* K2Ti3O7 [P21/m]: r2SCAN net magnetic moment 0.00 μB per atom
* Fe5Ni2 [I4/mmm]: r2SCAN net magnetic moment 2.26 μB per atom
* trigonal PbOs₂O₆ [P-31m]: r2SCAN calculated band gap 1.01 eV
* monoclinic Hg₃SeS₂ [C2]: r2SCAN density 7.85 g/cm³, energy above competing phases 3 meV/atom, cohesive energy 1.88 eV/atom
* Y16Al15VO48 [P-1]: r²SCAN0 (remark: the magnetic order is undecided) largest atomic moment 1.50 μB, magnetisation 0.03 T
* orthorhombic Rb₂Zn₅As₄ [Cmcm]: r²SCAN+rVV10 shear modulus 34 GPa, Young's modulus 83 GPa
* tetragonal ordered InSb₀.₅P₀.₅(110) surface [I-42d]: RPBE (remark: on (110), C nearest to In, O to P) barrier to splitting gaseous CO2 in RPBE 1.885 eV, energy of CO2's fragments side by side in RPBE 1.28 eV
* AgZnGaSe3 [C2221]: DD-RSH-CAM with spin-orbit coupling calculated band gap 2.03 eV
* dolomite-type BaTi(BO3)2 [R-3]: HSE06 calculated least direct gap 4.24 eV
* monoclinic Ti₅VC₄ [C2/m], nitrogen dissolved at low concentration: r2SCAN heat of solution of N on C's site -3.75 eV, heat of solution of N on C's site at saturation 0.23 eV, change of volume by one atom of N on C's site -1.6 Å³
* monoclinic ordered In₀.₂₅Ga₁.₇₅Se₅ [Cm]: rev-vdW-DF2 density 5.12 g/cm³, energy above competing phases 24 meV/atom
* monoclinic Cu₂SnSe₂S(001) surface [Cc]: r2SCAN surface energy 0.32 J/m²
* tetragonal Sc₂NiAl₄Si₂ [I4/mmm]: r²SCAN+rVV10 volume 16.4 Å³ per atom
* monoclinic K₈Pb₃ZnCl₁₆ [C2/m]: DD-r²SCANH with spin-orbit coupling calculated band gap 5.60 eV
* orthorhombic AgInSnS₄ [Imma], v_In[0] defect: r2SCAN change of the net moment by a vacancy 0.00 μB
* monoclinic Ga₂Sn₂O₇ [P2₁/c]: r²SCAN+rVV10 calculated band gap 2.12 eV
* cubic Ca₆HfO₈ [Fm-3m]: HSE06 calculated least direct gap 5.85 eV, calculated band gap with spin-orbit coupling 5.80 eV, density 4.19 g/cm³, energy above competing phases 3 meV/atom
* tetragonal NiZr₁₂Sn₃O₃₂ [I-42m]: r2SCAN shear modulus 34 GPa, Young's modulus 96 GPa
* La5Ge3 [P63/mcm], (10-12) surface: PBEsol work function 2.96 eV
* rhombohedral CsTi₄S₈ [R-3m]: r2SCAN density 2.72 g/cm³, energy above competing phases -8 meV/atom, cohesive energy 4.93 eV/atom, states at Fermi level 0.42 per eV per atom
* monoclinic Li₂Pb₂S₃ [C2/m]: r²SCAN+rVV10 formation energy -0.99 eV per atom
* Bi4MgO8 [P-1]: DD-r²SCANH with spin-orbit coupling calculated band gap 1.97 eV
* trigonal Ti₉C₂O₄ [P-3c1]: r2SCAN formation energy -1.81 eV per atom
* tetragonal Pd₅HgSb(112) surface [P4/mmm]: RPBE adsorption energy of O by RPBE 1.77 eV, adsorption energy of CO by RPBE -1.50 eV, adsorption energy of O less that of CO by RPBE 3.267 eV